With r²SCAN+SOC, we obtain for HfZrTiN3 (space group Imm2) a N(E) within ~0.4 eV of E_F of 0.395 states/eV per atom.

With DFT (PBEsol), we obtain for the (11-20) surface plane of hexagonal TaB2 (film thickness 6.2 Å) a N(E) within ~0.2 eV of E_F of 0.213 states/eV per atom.

Calculations on a neutral O interstitial in Ge5SiN8 (space group Pm) (28-atom cell) with HSE06@PBE yield a calculated largest gap near E_F of 3.677 eV and a calculated energy of the lowest unoccupied state relative to the highest occupied state of 3.677 eV.

Calculations on the (10-10) surface plane of VMoN2 (space group P-3m1) (film thickness 4.8 Å) with DFT (PBEsol) yield an E_vac − E_F of 4.66 eV.

With DFT (PBE), we obtain for the (001) surface plane of Hf2Cd (space group I4/mmm) (film thickness 20.6 Å) a surface energy γ of 2.53 J m-2.

Calculations on a neutral Si vacancy (site 3 of 8) in GeSi15 (space group Amm2) (32-atom cell, Ge-rich) with DFT (PBEsol) yield a defect formation enthalpy ΔH_f of 3.07 eV.

Calculations on a freestanding sheet of PbSiN2 (space group P3m1) (3-layer stack) with PBE+D3(BJ) yield a cleavage energy of 0.61 J m-2.

With DFT (PBEsol), we obtain for MgFeO2 (space group R-3m) a length of lattice vector a of 2.951 Å, a lattice parameter c of 14.96 Å, a density ρ of 4.951 g/cm^3, an average nearest-neighbor distance of 2.094 Å and a separation of the closest pair of atoms of 2.076 Å.

With PW91, we obtain for the (11-20) surface plane of ZnSiN2 (space group P3m1) (film thickness 6.1 Å) a conduction band minimum below the vacuum level of 4.06 eV.

Calculations on a freestanding sheet of Bi2Te2S (space group R-3m) (2-layer stack) with PET-OMAD-S+D3(BJ) (machine-learned potential) yield a lowest q = 0 optical phonon frequency ν_opt (minus sign if imaginary) of 15.91 cm-1.

With DFT (PBE), we obtain for the (10-10) surface of hexagonal-diamond Ge (space group P63/mmc) (3.5 Å film, hydrogen-capped) a conduction band minimum below the vacuum level of 3.35 eV.

Calculations on a freestanding sheet of MoTe4Br (space group P-1) (2-layer stack) with HSE06 hybrid DFT yield a conduction band minimum below the vacuum level of 3.86 eV.

With DFT (PBEsol), we obtain for the (010) surface plane of InGa3AlAs5 (space group Imm2) (film thickness 6.1 Å) (remark: doubtful) an E_vac − E_F of 4.88 eV.

Calculations on a P substitutional on O (PO) (next to 1 Ir) in Ba2IrO4 (space group I4/mmm) (1 out of 20) with DFT (PBE) (remark: doubtful: it includes the strain energy of another functional's geometry) yield a substitution energy of 4.47 eV.

With r²SCAN+rVV10, we obtain for a neutral missing N atom (VN) in Ti2AlN (space group Cmcm) (-0.5% biaxial epitaxial strain on (10-10) (ordered-phase indexing), 32-atom simulation cell) a N(E) within ~0.4 eV of E_F of 0.511 states/eV per atom.

With PET-OMat-S (machine-learned potential), we obtain for the (100) surface plane of HfNb3N4 (space group Imm2) (film thickness 6.0 Å) a surface energy γ of 2.16 J m-2.